| Crystal | Case | Functional | Result |
|---|---|---|---|
| gaseous AlH2I | - | PBE0-D3(BJ) | total dipole moment 1.02 D; highest occupied molecular orbital eigenvalue, ε_HOMO -7.69 eV; calculated ΔE_HOMO-LUMO 5.80 eV; E_ZPE 36.2 kJ mol⁻¹; standard molar entropy at 298 K 273 J/(mol K); harmonic vibrational frequency of the most intense IR band 760 1/cm |
| neutral S atom interacting with a neutral Kr atom in vacuum | positive sign corresponds to δ+ on Kr, lowest electronic state obtained | scalar-relativistic r²SCAN | dipole moment μ at an interatomic distance of 1.1 Å 1.65 D; dipole moment μ at an interatomic distance of 1.2 Å 1.85 D; dipole moment μ at an interatomic distance of 1.3 Å 2.14 D; dipole moment μ at an interatomic distance of 1.4 Å 2.46 D; dipole moment μ at an interatomic distance of 1.5 Å 2.76 D; dipole moment μ at an interatomic distance of 1.6 Å 3.03 D |
| gaseous La(SiMe3)Cl2 | - | PBE0-D3(BJ) | total dipole moment 3.32 D; highest occupied molecular orbital eigenvalue, ε_HOMO -5.83 eV; calculated ΔE_HOMO-LUMO 3.91 eV; E_ZPE 292.8 kJ mol⁻¹; standard molar entropy at 298 K 488 J/(mol K); harmonic vibrational frequency of the most intense IR band 318 1/cm |
| an isolated pair of neutral Y and Tc atoms | lowest electronic state found, positive if the Tc end is positive | scalar-relativistic r²SCAN | dipole moment μ at an interatomic distance of 0.7 Å 0.54 D; dipole moment μ at an interatomic distance of 0.8 Å -0.21 D; dipole moment μ at an interatomic distance of 0.9 Å -0.34 D; dipole moment μ at an interatomic distance of 1 Å 0.25 D; dipole moment μ at an interatomic distance of 1.1 Å 0.47 D; dipole moment μ at an interatomic distance of 1.2 Å 0.28 D |
| gaseous Cu2(C10H21N2)2 (C10H21N2 has SMILES CCC(C)N=C(C)[N-]C(C)CC) | from the crystal with space group C2/c, 2 formula units per primitive cell, an ordered model of a disordered crystal | rev-vdW-DF2 | dipole moment magnitude 0.00 D; average Cu–N bond length 1.878 Å; mean bridged Cu-Cu distance 2.411 Å |
| gaseous WCl4 | - | ωB97X-D3(BJ) | magnitude of the dipole moment 0.00 D |
| gaseous VH(OH)Cl3 | - | ωB97X-D3(BJ) | magnitude of the dipole moment 2.04 D |
| gaseous Li(acac) | acac: acetylacetonato | PBE0-D3(BJ) | total dipole moment 1.26 D; highest occupied molecular orbital eigenvalue, ε_HOMO -6.15 eV; calculated ΔE_HOMO-LUMO 5.49 eV; E_ZPE 298.6 kJ mol⁻¹; standard molar entropy at 298 K 370 J/(mol K); harmonic vibrational frequency of the most intense IR band 1523 1/cm |
| gaseous AlBr3(NHMe2) | name: tribromo(dimethylamine)aluminium | ωB97M-V without VV10//ωB97X-D3(BJ) | permanent electric dipole moment 6.49 D |
| gaseous cyclo[CH(SiH3)CHCHCHCH] | - | PBE0-D3(BJ) | dipole moment (magnitude) 0.35 D; orbital energy of the HOMO, ε_HOMO -6.51 eV; calculated E_LUMO − E_HOMO 5.84 eV; ZPVE 284.3 kJ mol⁻¹; standard molar entropy at 298 K 328 J/(mol K) |
| neutral Ne atom interacting with a neutral Rh atom in vacuum | positive sign corresponds to δ+ on Rh, lowest electronic state obtained | scalar-relativistic r²SCAN | dipole moment μ at an interatomic distance of 1.1 Å -3.14 D; dipole moment μ at an interatomic distance of 1.2 Å -2.50 D; dipole moment μ at an interatomic distance of 1.3 Å -1.89 D; dipole moment μ at an interatomic distance of 1.4 Å -2.03 D; dipole moment μ at an interatomic distance of 1.5 Å -1.58 D; dipole moment μ at an interatomic distance of 1.6 Å -1.08 D |
| gaseous Zn(acac)2(NCMe) | NCMe: acetonitrile, acac: acetylacetonato | PBE0-D3(BJ) | total dipole moment 3.79 D; highest occupied molecular orbital eigenvalue, ε_HOMO -6.76 eV; calculated ΔE_HOMO-LUMO 5.30 eV; E_ZPE 714.8 kJ mol⁻¹; standard molar entropy at 298 K 675 J/(mol K); harmonic vibrational frequency of the most intense IR band 1641 1/cm |
| gaseous CCl2 | - | PBE0-D3(BJ) | total dipole moment 1.10 D; highest occupied molecular orbital eigenvalue, ε_HOMO -7.57 eV; calculated ΔE_HOMO-LUMO 4.23 eV; E_ZPE 10.9 kJ mol⁻¹; standard molar entropy at 298 K 265 J/(mol K); harmonic vibrational frequency of the most intense IR band 790 1/cm |
| gaseous NH2Br | - | PBE0-D3(BJ) | total dipole moment 1.76 D; highest occupied molecular orbital eigenvalue, ε_HOMO -7.35 eV; calculated ΔE_HOMO-LUMO 5.93 eV; E_ZPE 68.4 kJ mol⁻¹; standard molar entropy at 298 K 252 J/(mol K); harmonic vibrational frequency of the most intense IR band 1020 1/cm |
| gaseous TeMe(SH) | - | PBE0-D3(BJ) | total dipole moment 1.69 D; highest occupied molecular orbital eigenvalue, ε_HOMO -6.25 eV; calculated ΔE_HOMO-LUMO 4.76 eV; E_ZPE 120.8 kJ mol⁻¹; standard molar entropy at 298 K 328 J/(mol K); harmonic vibrational frequency of the most intense IR band 296 1/cm |
| gaseous InCl2(NMe2) | - | PBE0-D3(BJ) | total dipole moment 2.83 D; highest occupied molecular orbital eigenvalue, ε_HOMO -6.68 eV; calculated ΔE_HOMO-LUMO 4.63 eV; E_ZPE 219.4 kJ mol⁻¹; standard molar entropy at 298 K 408 J/(mol K); harmonic vibrational frequency of the most intense IR band 2982 1/cm |